Simulation summary

crystal, case, method, conduction band minimum below the vacuum level [eV]
HfSn3S8, "sheet, +2% biaxial strain in its plane", HSE06@PBE, 5.64